Formula	Case	Method	Remark	Result
F solute atom at the [0001]-tilt Σ7 (21$\bar{3}$0) symmetric GB in hexagonal close-packed Ru	solute on the roomiest Ru site, 0.61 nm² of boundary per solute atom	r2SCAN meta-GGA	this method missed its lab check	E$_{seg}$ relative to a substitutional site in bulk Ru (negative if bound) -1.58 eV
molybdenum at the coincidence-lattice interface of ruthenium (0001) with the titanium-terminated (111) face of TiN	solute coverage 1 atom per 1.01 nm², 16:13 coincidence cell, 13.9° rotation, TiN strained 0.3% and 0.3%	DFT (PBEsol)	not checked against measurements; an idealized interface, with no sites tried inside the TiN	minimum segregation energy over all sites, relative to a substitutional site in bulk Ru (negative if bound) -0.11 eV